DFT results

Compound, Space group, Case, Method, Conduction band minimum below the vacuum level [eV]
B1 F5 Fe1, "C2/c, #15", "(110) slab, top layer F, then BF, from the bulk band edges", HSE06 hybrid DFT, 3.25